O-vacancy defect in a-In-Ga-Zn-O of metal composition In:Ga:Zn = 3:1:2 (atomic) was studied in DD-PBE0 (remark: a learned potential made the glass; not checked against measurements), where its σ of the lowest one-hop vacancy barrier over sites, charge +2 equals 0.25 eV.